DFT results

RPBE on rescaled rev-vdW-DF2 geometries run on Ta in place of one Si atom 2.7 Å below the Si-terminated hexagonal MoSi2(10-11) surface (remark: the same calculation in rev-vdW-DF2 missed its lab check on pure metals) finished: Ta_Si defect formation energy with chemical potentials from solid Ta and solid Si = 1.26 eV, impurity segregation energy, E(this site) − E(same site type 4.5 Å deep) = -0.44 eV
BEEF-vdW on rescaled rev-vdW-DF2 geometries run on B substituting for one Si atom at a depth of 5.0 Å in Ni/Si-terminated NiSi(010), indexed with b < a < c (remark: the same calculation in rev-vdW-DF2 missed its lab check on pure metals) finished: ΔE_sub (B from BH₃(g) − 3/2 H₂(g), Si to Si(s)) = 0.31 eV